Simulation summary

Within HSE06, a neutral vacant nitrogen site in Zr3CN in R3m, No. 160 (35-atom cell) (remark: doubtful: the average over energy may be far from the value at the Fermi level itself, and can even change the other way) is found to have a density of states within about 0.4 eV of the Fermi level of 0.399 states/eV per atom.

Within r2SCAN, S substituting for F (2-fold site) in PdAgF4 in C2/c (1 in 16) is found to have a lattice constant a of 7.236 Å, a lattice constant b of 10.84 Å, a lattice constant c of 5.693 Å, a mean distance from the doped site to its 2 nearest neighbours of 2.248 Å and a change in volume per atom of 1.757 %.

Within HSE06, scandium at the calcium position in Ca2Pt3CuGa4 in P-4m2, No. 115 (1 in 8) is found to have a density of states within about 0.4 eV of the Fermi level of 0.407 states/eV per atom.

a (100)-oriented RbCaCl3 surface in P4/mbm, No. 127 (3.7 Å film) was studied in r2SCAN, where its electron affinity equals 1.83 eV.